Computed values

formula  symmetry  theory  atomic volume [Å³ per atom]
rhombohedral AuCoC4  R-3m  GGA-PBEsol  9